Calculations on a neutral vacancy on the zinc sublattice (V_Zn) (site 2 of 3) in HgZn5Te6 (No. 115) (24 atoms/cell) with r2SCAN meta-GGA yield an average outward relaxation of the first-neighbor shell around the defect of -0.081 Å and a maximum host-atom displacement of 0.127 Å.